Q: What does r²SCANh give for Ga$_{3}$InN$_{6}$Sc$_{2}$ (space group P-3m1) (at the lattice parameters of Sc$_{2}$InAl$_{3}$N$_{6}$)?
A: The calculated energy gap is 2.64 eV.

Q: What does PBEsol give for ZnWO4 (space group P2/c) (+1.2% uniaxial strain along [001])?
A: The calculated energy gap is 2.86 eV.

Q: What does HSE06 give for AuZr$_{7}$ (space group P4/mmm)?
A: The calculated energy gap is 0.00 eV.

In experiments on unstrained ZnO (zinc blende, F-43m), the band gap is 3.27 eV.
Q: What does GW (G₀W₀@r²SCAN) give for zinc-blende ZnO (uniaxial [001] strain of -1.2%)?
A: The calculated energy gap is 2.29 eV.

Task: estimate the vdW-DF result for CuNi$_{3}$ (space group P4/mmm).
Answer: calculated energy gap 0.00 eV

Task: estimate the HSE06 result for LaSi$_{6}$Y$_{2}$ (space group P6/mmm) (at the lattice parameters of Ca$_{2}$LaSi$_{6}$).
Answer: calculated energy gap 0.00 eV

Task: estimate the PBEsol+DMFT result for AgNi$_{2}$S$_{4}$V (space group P-42m) (uniaxial [110] strain of +2.4%).
Answer: calculated energy gap 0.00 eV

Task: estimate the WC result for Rb2Au2Se3S (space group Amm2).
Answer: calculated energy gap 0.97 eV

Task: estimate the HSE06 result for In2GaBAs4 (space group Pmm2).
Answer: calculated energy gap 0.53 eV

Q: What does GW (G₀W₀@HSE06) give for CdHgMgSeTe$_{2}$ (space group P1)?
A: The calculated energy gap is 1.64 eV.

Q: What does HSE06 give for KLi2P (space group Fm-3m)?
A: The calculated energy gap is 2.83 eV.

Q: What does HSE06+D3(BJ) give for As$_{2}$OSe$_{2}$ (space group P2$_{1}$)?
A: The calculated energy gap is 0.94 eV.